compound, space group, case, method, remark, result
MgPd5Cd2, #139, -, PBEsol, -, bulk modulus K 144 GPa
MnAgCu2, #166, 5 GPa, r2SCAN, -, change in cell volume -3.677 %
NaCaLuH6, P-6, "+1.6% biaxial strain in the (11-20) plane, other dimensions held", PBEsol+D3(BJ), doubtful, hole effective mass (harmonic mean over directions) 1.245 m0
IrAl2, Fm-3m, -, SCAN, -, atomic volume 16 Å³/atom
Cs2SiH6, #225, uniaxially strained by +2% along [001], PBEsol, -, strain energy 0.218 meV per atom; uniaxial stress σ (positive in tension) 0.462 GPa
Ag7Ni2, Fmmm, -, SOGGA11, -, density of states N(E) averaged over approximately EF ± 0.2 eV 0.646 states/eV per atom; energy relative to the I4/mmm phase 13.12 meV per atom
CrSeS, #156, in the VSeS lattice, r²SCAN+rVV10+SOC, -, density of states N(E) averaged over approximately EF ± 0.2 eV 0.499 states/eV per atom; largest local magnetic moment (spin contribution) 2.724 μB; largest magnitude of the atomic orbital moment μL 0.021 μB
AgBi2S3Cl, #11, (001) in-plane biaxial strain of -1%, PBEsol, -, hole effective mass (harmonic mean over directions) 0.492 m0; strain energy 1.122 meV per atom; mean in-plane stress σ∥ (positive = tensile) -0.690 GPa
Ca2Nb2SnGe, Cmcm, -, PBEsol, -, density of states N(E) averaged over approximately EF ± 0.4 eV 0.629 states/eV per atom
Ni2SnCuIn2, #187, -, LDA, -, heat of formation 0.4 eV atom⁻¹
BaSrPb, #129, -, PET-OMat-S (machine-learned potential), -, heat of formation -0.5 eV atom⁻¹
Na2TaVS4, #187, -, r²SCANh, -, onset of the high-absorption region (α ≥ 10/μm) 1.752 eV; optical reflectance for 589 nm light 42.66 %; 589 nm refractive index 4.104; 589 nm extinction coefficient 1.607; 193 nm refractive index 1.952; 193 nm extinction coefficient 1.726